Compound & Symmetry & Case & experiment & Theory & Result \\
\hline
cubic PtGe (platinum monogermanide) & F-43m, No. 216 & - & - & DFT (PBEsol) & density of states N(E) averaged over approximately E_F ± 0.2 eV 0.424 states/eV per atom; mean carrier speed at the Fermi energy 9.451 10⁵ m/s; elastic stiffness constant C11 114.7 GPa; elastic stiffness constant C12 116.1 GPa; elastic stiffness constant C44 -4.33 GPa \\
PdAg5Sn2 & Pmm2 & - & - & DFT (PBE) & atomic volume 18.8 Å³ per atom \\
rhombohedral BTO & R3m, No. 160 & uniaxial strain ε = -1.5% along [0001] & unstrained BaTiO3 (P4mm): smallest direct gap 3.05 eV (298 K, optical absorption) & GW (G₀W₀@PBEsol) & computed smallest valence-to-conduction band gap at the same k-point 4.093 eV \\
hexagonal LaAgZn & P-6m2, No. 187 & - & - & PET-MAD-S 1.6 (machine-learned potential) & atomic volume 23.5 Å³ per atom \\
TiTaSi4 & Amm2 & -0.5% uniaxial strain along [010] & - & DFT (PBEsol) & density of states N(E) averaged over approximately E_F ± 0.2 eV 0.433 states/eV per atom; E(ε) − E(0) 0.228 meV/atom; axial stress under uniaxial loading (tensile positive) -1.025 GPa \\
CsCl-type iron monoaluminide & - & +1.2% (001) biaxial strain & - & DFT (PBE) & net spin moment 0.36 μ_B/atom \\
rhombohedral ordered LiTa0.5Nb0.5O3 & R3, No. 146 & +1.2% (0001) biaxial strain & - & PET-MAD-S 1.6 (machine-learned potential) & atomic volume 11.3 Å³ per atom \\
Ti4NbN5 & R-3m & +1.5% uniaxial strain along [11-20] & - & revPBE & density of states N(E) averaged over approximately E_F ± 0.2 eV 0.419 states/eV per atom \\